First-principles data

[rVV10] tetragonal Lu₂ZnIn (space group No. 123): calculated band gap = 0.00 eV
[rVV10] trigonal Ba₂SCl₂ (space group No. 164): average volume per atom = 32.7 A^3/atom
[HSE06] orthorhombic Li₂GeSSe₂ (space group No. 44): lattice parameter a = 3.789 angstrom, unit-cell parameter b = 12.00 angstrom, density ρ = 3.441 g/cm^3, average nearest-neighbor distance = 2.369 angstrom
[DD-PBE0] monoclinic Ga₂AlP₂As (space group No. 8), uniaxially strained by -0.8% along [100]: calculated band gap = 1.98 eV
[HSE06] orthorhombic iron monoaluminide (space group No. 74), +1% equibiaxial strain in (001) (remark: doubtful: it relaxed to a cell whose proportions differ from the given one's by over 8%; without LO-TO splitting): highest optical phonon frequency at Γ = 364 cm^-1
[PBEsol] dolomite (CaMgC₂O₆), uniaxially strained by +0.5% along [0001]: E_strained − E_unstrained = 0.021 meV per atom, tension-positive uniaxial stress = 0.417 GPa
[r2SCAN] B2 IrAl (space group Pm-3m), -1.5% uniaxial strain along [001]: lowest Γ-point phonon frequency excluding acoustic modes (imaginary reported as negative) = 297.1 cm^-1
[r2SCAN] TiIrCuAl (space group F-43m): intrinsic resistivity at 300 K = 62.5 μΩ cm
[optPBE-vdW] tetragonal CaPdIn₅ (space group No. 123): formation energy per atom = -0.36 eV/atom
[PBEsol] TaNb2HfN4 (space group Pmm2) (remark: without LO-TO splitting): highest optical phonon frequency at Γ = 574 cm^-1
[r²SCAN+D3(BJ)] monoclinic titanium tritelluride (space group No. 11): average distance d_avg from Ti to the 8 nearest atoms = 2.911 angstrom
[r²SCAN+rVV10] Ga2Al3P3As2 (space group R3m), -0.5% biaxial strain in the (0001) plane: average volume per atom = 21.1 A^3/atom